First-principles data

cobalt triphosphide skutterudite by r²SCAN => Co 3d partial density of states at the Fermi level per eV per Co atom 0.029, P 3p partial density of states at the Fermi level per eV per P atom 0.005